Simulation summary

1. amorphous SiO₂–HfO₂–Al₂O₃ (44.6 mol% SiO₂, 41.1 mol% HfO₂, 14.3 mol% Al₂O₃): r²SCAN+rVV10 (remark: a learned potential made the glass) Cahill minimum lattice thermal conductivity at 300 K 0.94 W/mK, κ_min (Cahill-Pohl, high-T limit) 1.0 W/mK, longitudinal speed of sound 4.91 km s⁻¹, shear wave velocity 2.75 km s⁻¹
2. amorphous Y38Zn36Si26 oxide: r²SCAN+rVV10 (remark: a learned potential made the glass) Cahill minimum lattice thermal conductivity at 300 K 0.98 W/mK, κ_min (Cahill-Pohl, high-T limit) 1.1 W/mK, longitudinal speed of sound 5.50 km s⁻¹, shear wave velocity 2.81 km s⁻¹
3. amorphous SnO₂–Ga₂O₃–MgO (74 mol% SnO₂, 15.6 mol% Ga₂O₃, 10.4 mol% MgO): r²SCAN+rVV10 (remark: a learned potential made the glass) Cahill minimum lattice thermal conductivity at 300 K 1.0 W/mK, κ_min (Cahill-Pohl, high-T limit) 1.1 W/mK, longitudinal speed of sound 5.39 km s⁻¹, shear wave velocity 2.83 km s⁻¹
4. amorphous SnO₂–Ga₂O₃ (83 mol% SnO₂, 17 mol% Ga₂O₃): r²SCAN+rVV10 (remark: a learned potential made the glass) Cahill minimum lattice thermal conductivity at 300 K 0.99 W/mK, κ_min (Cahill-Pohl, high-T limit) 1.1 W/mK, longitudinal speed of sound 5.46 km s⁻¹, shear wave velocity 2.77 km s⁻¹
5. amorphous ZrO₂-SiO₂ (molar ratio 83:17): r²SCAN+rVV10 (remark: a learned potential made the glass) Cahill minimum lattice thermal conductivity at 300 K 1.1 W/mK, κ_min (Cahill-Pohl, high-T limit) 1.3 W/mK, longitudinal speed of sound 6.03 km s⁻¹, shear wave velocity 3.10 km s⁻¹
6. amorphous Hf₀.₈₂Sc₀.₁₈O₁.₃N₀.₄₁: r²SCAN+rVV10 (remark: a learned potential made the glass) Cahill minimum lattice thermal conductivity at 300 K 0.93 W/mK, κ_min (Cahill-Pohl, high-T limit) 1.0 W/mK, longitudinal speed of sound 4.94 km s⁻¹, shear wave velocity 2.58 km s⁻¹
7. amorphous Ga₃₀Ge₃₈Te₃₂ (at.%): r²SCAN+rVV10 (remark: a learned potential made the glass; its conductivities tend to be high) Cahill minimum lattice thermal conductivity at 300 K 0.43 W/mK, κ_min (Cahill-Pohl, high-T limit) 0.45 W/mK, longitudinal speed of sound 3.42 km s⁻¹, shear wave velocity 1.97 km s⁻¹
8. amorphous TiO₂–Al₂O₃ (75.8 mol% TiO₂, 24.2 mol% Al₂O₃): r²SCAN+rVV10 (remark: a learned potential made the glass) Cahill minimum lattice thermal conductivity at 300 K 1.3 W/mK, κ_min (Cahill-Pohl, high-T limit) 1.7 W/mK, longitudinal speed of sound 7.18 km s⁻¹, shear wave velocity 3.85 km s⁻¹
9. amorphous SnO₂-In₂O₃-Ga₂O₃ (molar ratio 77.3:14.7:8): r²SCAN+rVV10 (remark: a learned potential made the glass) Cahill minimum lattice thermal conductivity at 300 K 0.96 W/mK, κ_min (Cahill-Pohl, high-T limit) 1.1 W/mK, longitudinal speed of sound 5.25 km s⁻¹, shear wave velocity 2.71 km s⁻¹
10. amorphous Ga17Sb15Te62Se6: r²SCAN+rVV10 (remark: a learned potential made the glass; its conductivities tend to be high) Cahill minimum lattice thermal conductivity at 300 K 0.25 W/mK, κ_min (Cahill-Pohl, high-T limit) 0.26 W/mK, longitudinal speed of sound 2.32 km s⁻¹, shear wave velocity 1.26 km s⁻¹
11. amorphous Ge₅₀S₅₀: r²SCAN+rVV10 (remark: a learned potential made the glass; its conductivities tend to be high) Cahill minimum lattice thermal conductivity at 300 K 0.48 W/mK, κ_min (Cahill-Pohl, high-T limit) 0.50 W/mK, longitudinal speed of sound 3.47 km s⁻¹, shear wave velocity 1.95 km s⁻¹
12. amorphous Ga₂O₃–SiO₂–WO₃–In₂O₃ (28 mol% Ga₂O₃, 40 mol% SiO₂, 26.7 mol% WO₃, 5.3 mol% In₂O₃): r²SCAN+rVV10 (remark: a learned potential made the glass; the cells have voids) Cahill minimum lattice thermal conductivity at 300 K 0.78 W/mK, κ_min (Cahill-Pohl, high-T limit) 0.84 W/mK, longitudinal speed of sound 4.20 km s⁻¹, shear wave velocity 2.33 km s⁻¹